- Na2PdO2 in R-3m: HSE06 calculated electronic band gap 0.0 eV